{"formula": "beta-N4Si3", "case": "substitutional Ti on the Si site (Ti_Si), charge -1, spin 1/2, about Cs symmetry, nucleus: Si with 4 N at 1.68 to 1.76 Å, 3.0 Å from the atom with the most spin, mean of 2 alike", "xc": "DD-PBE0 on HSE06 geometries", "spin density integrated over the atom's Voronoi cell [electrons]": 0.013}
{"formula": "4H-CSi", "case": "substitutional O on the C site paired with the O interstitial (O_C–O_i), 4H polytype, charge +1, spin 1/2, on the hexagonal site of C, about Cs symmetry, nucleus: Si with 4 C at 1.87 to 1.89 Å, 2.98 Å from the atom with the most spin", "xc": "HSE", "remark": "this charge is never the stable one", "spin density integrated over the atom's Voronoi cell [electrons]": 0.030, "l = 0 projected spin population in the atom's PAW sphere [electrons]": 0.003, "p contribution to the site's PAW-sphere spin magnetisation [electrons]": 0.006, "Nd↑ − Nd↓ in the atom's PAW sphere [electrons]": 0.006}
{"formula": "c-Si", "case": "substitutional Mg atom (Mg_Si), charge 0, spin 1, about C3v symmetry, nucleus: Si with 4 Si at 2.34 to 2.36 Å, 5.78 Å from the atom with the most spin, mean of 3 alike", "xc": "r2SCAN on HSE06 geometries", "spin density integrated over the atom's Voronoi cell [electrons]": 0.009}
{"formula": "α-quartz O2Si", "sg": "P3221, #154", "case": "F interstitial paired with the H interstitial (F_i–H_i), charge -1, spin 1/2, about C1 symmetry, nucleus: F with 1 Si at 1.70 Å, part of the defect, 2.55 Å from the atom with the most spin", "xc": "r2SCAN on HSE06 geometries", "remark": "this charge is never the stable one", "spin density integrated over the atom's Voronoi cell [electrons]": 0.010}
{"formula": "baddeleyite-type HfO2", "case": "substitutional N on the O site (N_O), charge 0, spin 1/2, on the O site with 3 Hf at a mean 2.08 Å, about C1 symmetry, nucleus: Hf with 6 O at 2.04 to 2.23 Å and 1 N at 2.10 Å, 2.1 Å from the atom with the most spin", "xc": "DD-PBE0 on HSE06 geometries", "remark": "this charge is never the stable one", "spin density integrated over the atom's Voronoi cell [electrons]": -0.002}